Calculated properties

* monoclinic Mg2 N2 Ni1 in C2/m, under biaxial strain of +1.5% in the (001) plane: r²SCAN+rVV10 D(E) averaged from about 0.2 eV below to about 0.2 eV above EF 0.138 states/eV per atom, strain-induced change in total energy 4.221 meV atom⁻¹, average in-plane normal stress (+ tensile, − compressive) 3.735 GPa